DFT results

HSE06 gives O_i near the m-HfO2(001)/a-SiO2 interface (0.3 Å into the monoclinic HfO2 from interface 2, bonded to 2 O at charge +2, bonded to 2 Hf + 1 Si at charge -2) (remark: one site in one model; the defect moves or rebonds away from this site; its depth differs with its charge; this method missed its lab check; includes rebonding) a vertical level above valence band of monoclinic HfO2 (charge +2 to +1) of 5.30 eV, a relaxation energy after the vertical transition (charge +2 to +1) of 4.74 eV and a mass-weighted displacement ΔQ between the charge states (+2/+1) of 12.0 amu^½ Å.
PBEsol ΔSCF on r2SCAN+rVV10 geometries gives a C atom (bonded to 2 H, C and Zn, and to Zn of the surface) of intact adsorbed ZnEt2 on hydroxyl-terminated wurtzite ZnO(0001) with bridging OH at a surface density of 5.6 nm⁻² (at a coverage of 0.92/nm²) (remark: not checked against measurements; the slab has an unscreened polarization field; at best metastable, as a reacted form is lower; a bond of the surface opens) a core-level C 1s binding-energy shift (relative to C bonded to 2 H, C and Zn in gaseous ZnEt2) of -1.85 eV.
r2SCAN+rVV10 on r2SCAN geometries predicts that cleavage through a sheet of Ir on Ru sites in the (0001) plane of Ru (space group P6_3/mmc, hexagonal) (1 Ir per 4 primitive in-plane unit cells (planar density 3.95 × 10¹⁴ cm⁻²), electrically neutral cell, fracture plane between layers initially 2.13 Å apart) (remark: not checked against measurements) has a relaxed work of separation (both faces together) of 6.42 J/m².
HSE06 on r2SCAN geometries gives an O atom (bonded to 2 Ga and 1 Zn at 1.81 to 1.98 Å) in amorphous Ga-Zn oxide (Ga:Zn = 1:1) (defect-free, quenched sample 3) (remark: such values missed their lab check; a learned potential made the glass) a quadrupole coupling C_Q of ¹⁷O of 5.32 MHz.
r2SCAN predicts that Ca diffusion via vacancies in MoN (space group Pnma, orthorhombic) (substituting for Mo, with an Mo vacancy partner, cell setting b < c < a) (remark: a structure wasn't relaxed in its final electronic state) has a Bader charge of Ca (at the transition state) of 1.35 e, a magnetic moment of Ca (at the transition state) of 0.02 μB, a relaxation volume (at the transition state) of 5.0 Å³, a shortest Ca-N distance (at the transition state) of 2.25 Å and a shortest Ca-Mo distance (at the transition state) of 2.81 Å.
HSE06-D3(BJ)//r2SCAN+rVV10 predicts that the reaction N-H* + TiCl4 → N-TiCl3* + HCl (first ligand exchange) on (10-10) face of GaN with all outermost Ga singly NH2-terminated and all outermost N singly H-terminated (0.99 nm² supercell) (remark: not checked against measurements) has an adsorption energy before reaction (negative if bound) of -2.14 eV, a reaction energy (from the separated reactants to the separated products) of -1.00 eV, a reaction energy (from the separated reactants to the adsorbed products, before desorption) of -1.51 eV and a desorption energy of the gaseous product of 0.51 eV.
PBEsol gives a lone Rh ad-atom on Zr(0001) (remark: the same calculation in r2SCAN+rVV10 missed its lab check on barriers; the adatom is metastable, as it's lower once it enters or rearranges the surface) a hopping diffusion barrier in the easiest direction of 0.423 eV.
r2SCAN gives one impact of a neutral 25 eV Kr atom on rearranged form of amorphous SiO2 with F (incident along the normal, aimed at a point 0.1 Å from the highest Si atom, on a line that passes 0.89 Å from F 0.8 Å above the top and 0.10 Å from Si 0.4 Å below the top, slab at 0 K) (remark: not checked against measurements; one trajectory, not a mean; a learned potential made the glass) a lasting energy change (of the relaxed slab and whatever left it, at rest, over the untouched slab and the free projectile) of 5.54 eV.
LAK on r2SCAN geometries predicts that GaAs (F-43m) at a substitutional Sb doping level of 3.4×10²⁰ cm⁻³ (As-site dopant fraction x = 1.56%) (neutral dopants on a regular lattice, r2SCAN cell of the dopant-free crystal, SOC off) (remark: not checked against measurements) has a band velocity relative to the undoped band's (corrected for the array's band folding, conduction band, at the level that one electron per dopant would reach) of 1, a spectral weight kept by the unfolded band (conduction band, at the level that one electron per dopant would reach) of 99 %, a share of the band on Sb (conduction band, at the level that one electron per dopant would reach) of 0.4 % and a share of the band on the replaced atom before doping (conduction band, at the level that one electron per dopant would reach) of 0.6 %.
r2SCAN predicts that a Ga atom (bonded to 5 O; 2.29 Å from the defect) at interstitial H (charge -1; as a hydroxyl; nearest metals Ga at 2.3 Å, Ga at 2.4 Å, In at 2.8 Å, In at 3.0 Å and In at 3.1 Å) in amorphous In-Ga oxide (In:Ga = 3:1) (remark: such values missed their lab check; a learned potential made the glass; it may ionize in a larger cell; metals trap two of the electrons, and in HSE06 such forms are almost never as stable as charge +1) has a quadrupole coupling C_Q of ⁷¹Ga of -15.1 MHz and a field-gradient asymmetry η of 0.34.
HSE06 ΔSCF predicts that an O atom (bonded to 2 Si at 1.64 to 1.65 Å with an angle of 127°; 2.8 Å from the defect's centre; 1.9 Å into the amorphous SiO2 from the interface) at a Si dangling bond (backed by three Si) with added OH (charge 0; 0.1 Å into the Si from the interface) in a stack of nitrided SiO2 on Si(001) (remark: atoms' shifts narrowly missed their lab check; one small model of the interface) has a core-level O 1s binding-energy shift (relative to the mean line inside the amorphous SiO2 without the defect) of 0.15 eV.
r2SCAN-D4/SMD//B3LYP-D4 gives aqueous Si–N cleavage of the Si(NH2)F2-N(SiH3)2 cluster model of SiN_x with water as the reactant and NH3 as the promoter (extra explicit waters: 3, etchant: 1 M, mechanism: associative) (remark: this method missed its lab check; the change with temperature is unreliable; ωB97M-V's Si-N barriers are far below those from measured etch rates) a log10 of the Eyring rate per bond in s⁻¹ (80 °C, 1 mol/L of etchant) of 6.6.